Simulation summary

Formula, Symmetry, Case, Method, Result
WMo3Se2Te6, #156, uniaxial strain ∥ [1-100]: +3%, rev-vdW-DF2, unit-cell parameter a 3.550 Å; c 27.43 Å; calculated density 7.880 g/cm^3; average nearest-neighbour interatomic distance 2.674 Å; min. Te–1NN distance 2.720 Å; d_max from Te to its first coordination shell 2.754 Å
PtCoNiSi6, #44, -, revPBE, DOS near EF (about ±0.2 eV) 0.146 states/eV per atom